First-principles data

formula  space group  case  theory  result
rutile GeO2  P42/mnm  P substituting for O, 1 in 16  PBE  lattice parameter a 4.641 angstrom; lattice parameter c 2.955 angstrom; average distance from the impurity site to the 3 nearest atoms 2.217 angstrom; relative variation of the volume per atom 8.424 %
Al2B3P5  Cm  -  PBEsol  lattice parameter a 11.63 angstrom; lattice parameter b 3.414 angstrom; lattice parameter c 8.498 angstrom; mass per unit volume 2.716 g/cm³; average nearest-neighbor distance 2.051 angstrom; conventional-cell β 119.0 °
NaAg2  P6/mmm  Cd substitutional on Ag, 1 in 18  PBEsol  lattice parameter a 4.863 angstrom; lattice parameter c 2.813 angstrom; average distance from the impurity site to the 11 nearest atoms 3.018 angstrom; relative variation of the volume per atom 0.754 %
Pt3Te5Se  R3  -  PBE  lattice parameter a 6.995 angstrom; lattice parameter c 16.11 angstrom
InGaAl2N4  Cm  -  PBEsol  lattice parameter a 11.90 angstrom; lattice parameter b 3.222 angstrom; lattice parameter c 5.601 angstrom; mass per unit volume 5.149 g/cm³; average nearest-neighbor distance 1.929 angstrom; conventional-cell β 117.8 °
Re3N  Amm2  W substituting for Re (12-fold site), under +3% of biaxial strain in the (11-20) plane, 1 in 24  PBEsol  lattice parameter a 7.321 angstrom; lattice parameter b 2.755 angstrom; lattice parameter c 5.008 angstrom; average distance from the impurity site to the 12 nearest atoms 2.801 angstrom; relative variation of the volume per atom 0.179 %
tin monocarbide  P6_3mc  B substitutional on C (site 2 of 2), 6.25% B  r2SCAN  lattice parameter a 3.574 angstrom; lattice parameter c 11.74 angstrom; average distance from the impurity site to the 4 nearest atoms 2.211 angstrom; relative variation of the volume per atom 0.894 %
AlGe10Si  P1  close pair  PBEsol  lattice parameter a 8.028 angstrom; lattice parameter b 8.025 angstrom; lattice parameter c 10.62 angstrom; shortest Al–Al distance 2.534 angstrom